Calculated properties

According to DFT (r2SCAN), KHf2N3 (potassium hafnium nitride) (No. 164) has a net spin moment of 0.00 μB/atom.
According to r2SCAN+rVV10, RaSeS (No. 123) has a net spin moment of 0.00 μB/atom.
According to DFT (PBE), NbRh2 intermetallic (No. 62) has a net spin moment of 0.00 μB/atom.
According to DFT (PBE), Ba5LaBi3 intermetallic (No. 69) has a net spin moment of 0.00 μB/atom.
According to DFT (r2SCAN), SrEuO2 (R-3m) (remark: the magnetic order is undecided) has a net spin moment of 1.75 μB/atom.
According to r2SCAN+rVV10, PbSb2F12 (P-1) has a net spin moment of 0.00 μB/atom.
According to r2SCAN+D4, ThTeF2 (No. 119) has a net spin moment of 0.00 μB/atom.
According to DFT (r2SCAN), TmIn2 (Cmmm) (remark: 4f moments left out) has a net spin moment of 0.00 μB/atom.
According to r2SCAN+rVV10, ZnNiF6 (zinc nickel fluoride) (No. 102) has a net spin moment of 0.00 μB/atom.
At the DFT (r2SCAN) level, SmNi4Ge (samarium nickel germanide) (No. 65) (remark: 4f moments left out) shows a net spin moment of 0.00 μB/atom.
At the r2SCAN+rVV10 level, rock-salt WC shows a net spin moment of 0.00 μB/atom.
According to DFT (r2SCAN), Bi3NaO4Br2 (No. 38) has a net spin moment of 0.00 μB/atom.
At the r2SCAN+rVV10 level, ZnMgSeS (No. 156) shows a net spin moment of 0.00 μB/atom.
At the r2SCAN+rVV10 level, YKSiSe4 (No. 4) shows a net spin moment of 0.00 μB/atom.
At the DFT (r2SCAN) level, HfZrSb (hafnium zirconium antimonide) (No. 139) shows a net spin moment of 0.00 μB/atom.
According to DFT (r2SCAN), TaW3B4 (tantalum tungsten boride) (No. 38) has a net spin moment of 0.00 μB/atom.